We ran r2SCAN on Hf0.5Zr0.5O2 (polar orthorhombic Pca2₁) doped with Ca on 3.12% of the cation sublattice and charge-balanced by vacancies on 1.56% of O sites ((001) film at -3% biaxial strain, one quasi-random Zr16Hf15CaO63 cell, lowest unconstrained path found for polarization reversal in 32 formula units) (remark: not checked against measurements; the path passes a structure below both polar states) and found that its ferroelectric switching barrier is 24.8 meV per formula unit.
When polar orthorhombic (Pca21) ZrO2 with Te on 12.5% of the cation sites (stress-free, one quasi-random Zr28Te4O64 cell, lowest unconstrained path found for polarization reversal in 32 formula units) is calculated with PBEsol (remark: not checked against measurements), the ferroelectric switching barrier is 50.3 meV per formula unit.